First-principles data

Calculations on Pb-substituted perovskite SrTiO₃ (6 Pb on Sr sites per 8 formula units) (one special quasirandom structure, stress-free, space group P4mm) with LDA (remark: not checked against measurements) yield a calculated E_g of 1.48 eV.
With RPBE//r2SCAN+rVV10, we obtain for the reaction O-AlEt2* + OH → O-AlEt(CH2CH2)* + H2O (hydrogen abstraction by a radical; following O-H* + AlEt3 → O-AlEt2* + C2H6; the grafted Al is bonded to one O and one OH of the surface) on hydroxylated α-cristobalite SiO₂(101) (single silanols, 4.9 OH/nm²) (1.63 nm² supercell) (remark: not checked against measurements) an E(separated products) − E(separated reactants) of -1.01 eV, an E(adsorbed products before desorption) − E(separated reactants) of -1.25 eV and a ΔE for desorption of the volatile product of 0.23 eV.
With HSE06 ΔSCF, we obtain for a Hf atom (bonded to 8 O at 2.04 to 2.66 Å; 4.7 Å from the defect's centre; 0.7 Å into the orthorhombic Hf0.5Zr0.5O2 from the interface) at an O vacancy with added H (charge +3; 1.4 Å into the amorphous SiO2 from the interface) in a stack of orthorhombic Hf0.5Zr0.5O2(100) on amorphous SiO2 (remark: atoms' shifts narrowly missed their lab check; one small model of the interface; the alloy is an ordered stand-in; includes a wider rearrangement of the stack; atoms move off their sites; the passivant doesn't stay bonded at the defect; the frozen core made Hf's shifts 21% too large in test molecules) a Hf 4f XPS shift relative to the mean line of pristine orthorhombic Hf₀.₅Zr₀.₅O₂ of 1.41 eV.
With PBEsol on r2SCAN geometries, we obtain for vanadium hopping between interstitial positions in Ta₂AlC in P6₃/mmc a μ(V) at the transition state of 0 μ_B.
Calculations on a C atom (bonded to 3 F and C) of intact adsorbed CF3COOH on OH-terminated m-ZrO₂(-111) (4.5 bridging OH nm⁻²) (adsorbed at a surface density of 0.75 × 10¹⁴ per cm²) with HSE06 ΔSCF on r2SCAN+rVV10 geometries (remark: not checked against measurements; at best metastable, as a reacted form is lower; a bond of the surface opens) yield a C 1s CLS vs. the C site with 3 F and one C as bonded neighbors in gas-phase CF₃COOH of -2.35 eV.
With PBEsol on HSE06 geometries, we obtain for a W-for-Ga substitution in zinc-blende gallium(III) phosphide in F-43m (charge +1, spin 1, about Td symmetry, nucleus: Ga with 4 P at 2.35 to 2.40 Å, 3.89 Å from the atom with the most spin, mean of 12 alike) (remark: the isotropic part lacks core polarization) a ⁶⁹Ga isotropic hyperfine coupling of 66.2 MHz and a dipolar hyperfine coupling T(⁶⁹Ga) (A∥ = A_iso + 2T) of 3.82 MHz.
Calculations on an H atom (neighbours In at 1.74 Å (which has 5 O), In at 1.83 Å (5 O); nearest O at 2.52 and 2.60 Å) at interstitial H (charge -1; as H on metal; nearest metals In at 1.7 Å, In at 1.8 Å, In at 2.7 Å, Zn at 3.4 Å and Zn at 3.6 Å) in amorphous indium-zinc oxide (5:1 In:Zn) with LAK on r2SCAN geometries (remark: such values missed their lab check, which had only other elements; a learned potential made the glass; usually not the lowest form at this charge) yield a ²H quadrupole coupling constant C_Q of 0.102 MHz and an electric field gradient asymmetry parameter of 0.17.
Calculations on near-interface O interstitial in HfO₂/Ge(001) (0.5 Å into the Ge from interface 1, the upper (001) face of Ge against HfO2, bonded to 2 Ge at charge +2, bonded to 1 Ge + 1 Hf at charge -2) with HSE06 (remark: one site in one model; includes a wider rearrangement of the stack; not converged with the cell's size; this method missed its lab check) yield a thermodynamic charge-state transition energy (+2/0) from the top of the germanium valence band of 0.34 eV, an E_c − E(+2/0), Ge of 0.32 eV, a thermodynamic transition level ε(+2/0) relative to the valence band maximum of amorphous HfO₂ of 2.23 eV and an E_c − E(+2/0), amorphous HfO₂ of 3.33 eV.
Calculations on an O atom (of a hydroxyl; neighbours In at 2.14 Å (which has 6 O), In at 2.31 Å (6 O), In at 2.46 Å (6 O); H at 0.977 Å; 0.98 Å from the defect) at interstitial H (charge +1; as a hydroxyl; nearest metals In at 2.6 Å, In at 2.7 Å, In at 2.8 Å, Ga at 2.8 Å and In at 2.9 Å) in amorphous In-Ga-Zn oxide (In:Ga:Zn = 3:1:2) with r2SCAN with a full core hole (remark: such values missed their lab check; a learned potential made the glass) yield an O K-edge absorption onset shift relative to the same atom without the defect of 2.07 eV and an O K-edge absorption centroid shift relative to the same atom without the defect of 1.09 eV.
With HSE06, we obtain for interstitial H near the interface of SiO₂ on Si₀.₅Ge₀.₅(001) strained to Si (4.0 Å into the Si₀.₅Ge₀.₅ from interface 2, 2 Si neighbours at charge +1, 1 Si at charge -1) (remark: one site in one model; its depth differs with its charge; this method missed its lab check) a disproportionation energy U_eff for 2 D^q → D^(q+1) + D^(q−1), q = 0 of -0.48 eV.
With PBEsol on rescaled r2SCAN geometries (VASP), we obtain for La substituting for Au at an intrinsic stacking fault (ISF) on (111) in gold in Fm-3m (relative to the bulk site) (remark: not checked against measurements) a site energy ΔE in a hexagonal (ABA) stacking environment, 1.2 Å from the central plane of the planar defect of -0.103 eV and a site energy at 3.6 Å from the fault center (cubic stacking) of -0.043 eV.
Calculations on Ag on Zn's site next to a vacancy of Zn in wurtzite ZnO in P63mc (charge 0, spin 1/2, about Cs symmetry) with HSE06 yield a N↑ − N↓ summed over all Ag atoms of 0.00 electrons, a N↑ − N↓ summed over all O atoms of 0.99 electrons and a N↑ − N↓ summed over all Zn atoms of 0.01 electrons.
With r2SCAN+rVV10, we obtain for the reaction Si-C + HCl → Si-Cl + H-C of one molecule with one Si-C bond in Si₄₂C₁₀O₆₄ model of amorphous silicon oxycarbide containing 9 at.% carbon and no hydrogen (for cleavage of one typical Si–C bond of length 1.89 Å, Si center bound to 3 O and 1 C, departing C bound to 4 Si, angles at C of 107°, 114° and 117° to the bond) (remark: the glass is a bond-switching model; rough, as the saddle's unstable mode wasn't resolved) a ΔZPE‡ relative to the separated gas molecule and glass host of 0.05 eV.
With TASK, we obtain for a twofold-coordinated N with a dangling bond (bonded to two Si) near Si₃N₄/GaN interfaces on polar GaN faces (Si₃N₄/GaN interface #2 (N-polar, (000-1)), 2.5 Å on the amorphous Si₃N₄ side) (remark: one site in one model; the same calculation in HSE06 missed its lab check) a thermodynamic charge transition level ε(+1/0) referenced to the GaN valence band maximum of 1.15 eV and a thermodynamic charge transition level ε(0/-1) referenced to the GaN valence band maximum of 1.66 eV.
With RPBE//r2SCAN+rVV10, we obtain for the reaction S-H* + ZnEt2 → S-ZnEt* + C2H6 (first ligand exchange) on zinc-blende ZnS(110), with one H2S for each top Zn, a third of them split into SH and H (1.22 nm² cell) (remark: r2SCAN+rVV10 missed its lab check on barriers; the reference surface relaxed to a lower form) an activation barrier from the adsorbed state of 0.31 eV, an apparent activation energy (TS relative to the separated reactants) of 0.72 eV, a barrier for the back reaction of the adsorbed products of 1.98 eV and an energetic span of the reaction path, desorption included (largest rise from any state to a later one) of 0.72 eV.
With r2SCAN+rVV10//rev-vdW-DF2, we obtain for the reaction Al(C2H5)2(Cp)* → Al(C2H5)(Cp)* + C₂H₅* on Al/Ni-terminated NiAl(110) (remark: the same calculation in rev-vdW-DF2 missed its lab check; an adsorbate's ring lies on the surface, and has nearly left its metal) a transition-state energy relative to the adsorbed reactant of 0.59 eV.
Calculations on one impact of a neutral 50 eV Ar atom on (0001) surface of β-Si₃N₄ bearing 6.0 NH₂ and 6.0 NH per nm², with 6.0 NH₂ per nm² replaced by Cl (incidence along the surface normal, impact parameter 0.08 Å with respect to H at height 0.7 Å and 0.49 Å with respect to N at depth 0.1 Å, surface temperature 0 K, depth counted downward from the top host atom) with r2SCAN molecular dynamics (remark: one trajectory, not a mean) yield a projectile depth after 0.8 fs of -4.60 angstrom, a projectile depth after 5 fs of -3.95 angstrom, a projectile depth after 9.2 fs of -3.30 angstrom, a projectile depth after 13.4 fs of -2.66 angstrom, a projectile depth after 17.6 fs of -2.02 angstrom and a projectile depth after 22.1 fs of -1.40 angstrom.
Calculations on the band of the Si-H stretch of SiH bonded to three Si (the lower in wavenumber of 2 such; one mode per cell) at the reacting site after the step GaCl3(g) → GaCl2* + Cl* (at two bonded surface atoms (bare Si and bare Si)) on otherwise H-passivated (110) surface of Si (cell area 1.3 nm²) with r2SCAN+rVV10 (remark: the product may have lower forms) yield a harmonic vibrational wavenumber ν̃ of 2123 cm^-1, a band position with Morse anharmonic correction of 2042 cm^-1 and an ω_harm (D in place of H) of 1526 cm^-1.
Calculations on the reaction H(g) + SiH2Cl* → SiH2* + HCl(g) (abstraction by a radical) at a surface C atom on otherwise H-terminated diamond (110) surface (H on an adjacent C, 1.07 nm² surface cell) with transition-state theory on r2SCAN+rVV10 (remark: this method missed its lab check on barriers) yield a log10 of the number of barrier crossings per second per free site from the gas at 1 Torr, 700 °C of 4.1, a log10 of the number of barrier crossings per second per free site from the gas at 1 Torr, 900 °C of 4.3 and a log10 of the number of barrier crossings per second per free site from the gas at 1 Torr, 1100 °C of 4.5.
With rev-vdW-DF2//r2SCAN+rVV10, we obtain for the ligand transfer F* + SiH2Cl2 → Cl* + SiH2FCl, which hands Cl to a top Al atom (originally bonded to 3 O and 3 F) on surface-fluorinated α-Al₂O₃(0001), 15.3 F nm⁻² (1.37 nm² surface cell) (remark: r2SCAN+rVV10 missed its lab check on barriers; a surface atom is also pulled from its site) an intrinsic activation energy (relative to the adsorbed reactant) of 2.98 eV, an energy of the transition state relative to the isolated reactants of 2.74 eV, an E_TS − E_products(ads) of 1.14 eV and an effective barrier including desorption, defined as the largest rise from any state to a later state of 2.98 eV.
With r2SCAN with HSE06 band edges, we obtain for Cd on Mg's site in MgZn7Se8 in F-43m (an ordered alloy, in the growth that favours it most, with chemical potentials relative to the elements of 0 eV for Cd and -1.42 eV for Mg) (remark: not checked against measurements) a formation energy at the VBM for charge state +2 of 1.03 eV, a formation energy at the VBM for charge state 0 of 0.06 eV and a midgap formation energy of 0.06 eV.
With binary-encounter-Bethe (BEB) theory on G0W0 levels//ωB97X-D3(BJ), we obtain for gaseous RuCl2(CO)3 (name: tricarbonyldichlororuthenium) (remark: not checked against measurements) a k_ion (Maxwellian electrons, k_BT = 2 eV) of 5.4e-16 m³/s, a k_ion (Maxwellian electrons, k_BT = 3 eV) of 4.3e-15 m³/s, a k_ion (Maxwellian electrons, k_BT = 5 eV) of 2.8e-14 m³/s and a k_ion (Maxwellian electrons, k_BT = 10 eV) of 1.4e-13 m³/s.
Calculations on an added N atom (bonded to 3 Si at 1.83 to 1.86 Å; 1.0 Å into the Si from the interface) at a Si dangling bond (backed by three Si) with N in place of the Si (charge 0; 1.0 Å into the Si from the interface) in a stack of HfO₂/Si(001) stack with HSE06 ΔSCF (remark: atoms' shifts narrowly missed their lab check; one small model of the interface) yield a N 1s BE (vs. Si VBM, calibrated to one measured peak) of 397.15 eV.
Calculations on the recoil ejection of HfCl4 from the surface of amorphous HfO₂ initially with 6.7 OH per nm², after 6.7 per nm² of the OH were replaced with Cl (HfCl₄ incl. shared ligands, outward surface-normal kick, 2 Hf-O, 4 Cl-Hf surface bonds, Hf 2.37 Å below the top atom, 1.19 nm² cell, 0 K) with r²SCAN (remark: a learned potential made the glass) yield an average Bader charge on the bonded O neighbours prior to recoil of -1.21 e.